At the SCAN level, Al5TaTi2 (Pmmm) shows a volume of 15.8 Å³/atom.
According to HSE06, InCa2NaBr6 (R3) has a volume of 34.0 Å³/atom.